Simulation summary

HSE06 on r²SCAN geometries gives an O atom (bonded to 3 In; 3.56 Å from the defect) at an O vacancy (charge 0; the missing O was bonded to 2 In and 1 Ga; nearest metals Ga at 1.5 Å, In at 1.9 Å, In at 2.4 Å, In at 3.2 Å and Ga at 3.3 Å) in In-Ga-O in the amorphous phase (In:Ga at. ratio 2:1) (remark: such values missed their lab check; a learned potential made the glass) a quadrupole coupling C_Q of ¹⁷O of 6.56 MHz.

DFT (r2SCAN) predicts that an O atom (bonded to 2 Ga and 1 Zn; 2.96 Å from the defect) at an O vacancy (charge 0; the missing O was bonded to 2 Ga and 1 Zn; nearest metals Ga at 1.5 Å, Ga at 1.6 Å, Zn at 2.2 Å, Zn at 3.6 Å and Zn at 3.6 Å) in amorphous In-Ga-Zn oxide (In:Ga:Zn = 1:4:1) (remark: such values missed their lab check; a learned potential made the glass) has a quadrupole coupling C_Q of ¹⁷O of 6.25 MHz and a field-gradient asymmetry η of 0.69.

LAK on r²SCAN geometries predicts that an O atom (bonded to 3 In; to 3 In and 1 Ga without the defect; 2.15 Å from the defect) at an O vacancy holding one H (charge +1; as H on metal; the missing O was bonded to 3 In and 1 Ga; nearest metals Ga at 1.9 Å, In at 2.1 Å, In at 2.3 Å, In at 2.7 Å and In at 3.6 Å) in In-Ga-O in the amorphous phase (In:Ga at. ratio 1:2) (remark: such values missed their lab check; a learned potential made the glass) has a quadrupole coupling C_Q of ¹⁷O of 4.48 MHz.

HSE06 on r²SCAN geometries gives an O atom (bonded to 1 In and 2 Ga; 3.67 Å from the defect) at an O vacancy (charge +2; the missing O was bonded to 3 Ga; nearest metals Ga at 1.8 Å, Ga at 2.0 Å, Ga at 2.3 Å, Ga at 2.5 Å and Ga at 3.2 Å) in amorphous In-Ga oxide (In:Ga = 1:5) (remark: such values missed their lab check; a learned potential made the glass; includes a lasting rearrangement of the glass) a quadrupole coupling C_Q of ¹⁷O of 4.52 MHz.

HSE06 on r²SCAN geometries gives an O atom (bonded to 4 In; 3.52 Å from the defect) at an O vacancy holding two H (charge 0; as two H on metals; the missing O was bonded to 4 In; nearest metals In at 1.7 Å, In at 2.4 Å, In at 2.4 Å, In at 2.8 Å and Zn at 3.7 Å) in In-Zn-O in the amorphous phase (In:Zn at. ratio 2:1) (remark: such values missed their lab check; a learned potential made the glass; includes a lasting rearrangement of the glass) a quadrupole coupling C_Q of ¹⁷O of -2.45 MHz.

DFT (r2SCAN) gives an O atom (bonded to 1 Ga and 3 Zn; 3.84 Å from the defect) at an O vacancy holding two H (charge +2; as one H on metal and a hydroxyl; the missing O was bonded to 4 Zn; nearest metals Zn at 1.9 Å, Zn at 2.0 Å, Zn at 2.4 Å, Zn at 2.7 Å and Zn at 3.5 Å) in Ga-Zn-O in the amorphous phase (Ga:Zn at. ratio 1:5) (remark: such values missed their lab check; a learned potential made the glass) a quadrupole coupling C_Q of ¹⁷O of 2.46 MHz and a field-gradient asymmetry η of 0.77.

DFT (r2SCAN) predicts that an O atom (bonded to 1 In and 2 Ga; 2.65 Å from the defect) at an O vacancy holding one H (charge -1; as H on metal; the missing O was bonded to 1 In and 2 Ga; nearest metals Ga at 1.8 Å, In at 2.4 Å, Ga at 2.8 Å, In at 3.4 Å and Ga at 3.5 Å) in amorphous In-Ga-Zn oxide (In:Ga:Zn = 3:2:1) (remark: such values missed their lab check; a learned potential made the glass; it may ionize in a larger cell; metals trap two of the electrons, and in HSE06 such forms are almost never as stable as charge +1) has a quadrupole coupling C_Q of ¹⁷O of 5.45 MHz and a field-gradient asymmetry η of 0.14.

HSE06 on r²SCAN geometries gives an O atom (bonded to 3 In and 1 Zn; 3.15 Å from the defect) at an O vacancy holding one H (charge +1; as H on metal; the missing O was bonded to 2 In and 2 Ga; nearest metals In at 2.1 Å, Ga at 2.2 Å, Ga at 2.4 Å, In at 2.5 Å and Zn at 2.9 Å) in amorphous InGaZnO_x (In/Ga/Zn molar ratio 2/3/1) (remark: such values missed their lab check; a learned potential made the glass) a quadrupole coupling C_Q of ¹⁷O of -2.86 MHz.

DFT (r2SCAN) predicts that an O atom (bonded to 2 In and 2 Zn; 2.96 Å from the defect) at an O vacancy holding one H (charge +1; as H on metal; the missing O was bonded to 2 In and 2 Zn; nearest metals Zn at 1.9 Å, In at 2.1 Å, In at 2.2 Å, Zn at 2.3 Å and Zn at 3.0 Å) in In-Zn-O in the amorphous phase (In:Zn at. ratio 1:1) (remark: such values missed their lab check; a learned potential made the glass; the sign means little, as η is near 1) has a quadrupole coupling C_Q of ¹⁷O of 3.38 MHz and a field-gradient asymmetry η of 0.95.

DFT (r2SCAN) gives an O atom (bonded to 1 Ga and 2 Zn; 3.35 Å from the defect) at interstitial H (charge +1; as a hydroxyl; nearest metals Ga at 2.4 Å, Zn at 2.5 Å, Ga at 2.6 Å, Ga at 3.0 Å and Ga at 3.1 Å) in Ga-Zn-O in the amorphous phase (Ga:Zn at. ratio 2:1) (remark: such values missed their lab check; a learned potential made the glass; the sign means little, as η is near 1) a quadrupole coupling C_Q of ¹⁷O of 4.89 MHz and a field-gradient asymmetry η of 0.97.

HSE06 on r²SCAN geometries predicts that an O atom (bonded to 3 Ga; 3.00 Å from the defect) at an O vacancy with one H 4.0 Å away (charge +1; as H on metal; the missing O was bonded to 3 Ga; the metals nearest to the vacant site are Ga at 1.7 Å, Ga at 2.1 Å, Ga at 2.4 Å, Ga at 3.0 Å and Ga at 3.4 Å) in Ga-Zn-O in the amorphous phase (Ga:Zn at. ratio 5:1) (remark: such values missed their lab check; a learned potential made the glass; includes a lasting rearrangement of the glass) has a quadrupole coupling C_Q of ¹⁷O of 4.63 MHz.

LAK on r²SCAN geometries predicts that an O atom (bonded to 1 Ga and 2 Zn; 3.54 Å from the defect) at interstitial H (charge +1; as a hydroxyl; nearest metals Zn at 2.4 Å, Ga at 2.4 Å, Zn at 2.5 Å, Zn at 2.7 Å and Ga at 2.9 Å) in amorphous Ga-Zn oxide (Ga:Zn = 1:2) (remark: such values missed their lab check; a learned potential made the glass) has a quadrupole coupling C_Q of ¹⁷O of 4.40 MHz.